First-principles data

Q: What does PET-MAD-S 1.6 (machine-learned potential) give for AlGaHfMoO8 [Cm] (+2.4% biaxial strain in the (010) plane, other dimensions held)?
A: The strain energy Es is 15.51 meV atom⁻¹ and the average in-plane stress (tensile positive) is 7.760 GPa.

Task: estimate the r2SCAN result for MgZn3O4 [Pmm2] (-0.8% uniaxial strain along [100]).
Answer: strain energy Es 0.322 meV atom⁻¹ and uniaxial stress (+ tensile, − compressive) -0.972 GPa

Task: estimate the PET-OMat-S (machine-learned potential) result for Cu3TeS3Cl [R3m] (+1.5% shear strain between [1-100] and [11-20]).
Answer: strain energy Es 0.360 meV atom⁻¹ and shear stress component 0.381 GPa

Task: estimate the PBE result for LaIn2Sn [P4/mmm] (+1.5% biaxial strain in the (110) plane).
Answer: strain energy Es 3.553 meV atom⁻¹ and average in-plane stress (tensile positive) 1.372 GPa

Q: What does CHGNet 0.3.0 (machine-learned potential) give for VNbO4 [P-421m] (-2.4% biaxial strain in the (110) plane, other dimensions held)?
A: The strain energy Es is 20.43 meV atom⁻¹ and the average in-plane stress (tensile positive) is -13.56 GPa.

Task: estimate the CHGNet 0.3.0 (machine-learned potential) result for BaSrTi2O6 [P4mm, tetragonal] (under biaxial strain of -1.5% in the (001) plane).
Answer: strain energy Es 4.400 meV atom⁻¹ and average in-plane stress (tensile positive) -3.482 GPa

Task: estimate the r2SCAN result for InGa2AlSb4 [Pmm2, orthorhombic] (uniaxial strain ∥ [100]: -0.5%).
Answer: strain energy Es 0.182 meV atom⁻¹ and uniaxial stress (+ tensile, − compressive) -0.394 GPa

Task: estimate the PBE result for InGaN2 [P3m1, trigonal] (under biaxial strain of -1.5% in the (11-20) plane).
Answer: strain energy Es 5.465 meV atom⁻¹ and average in-plane stress (tensile positive) -4.094 GPa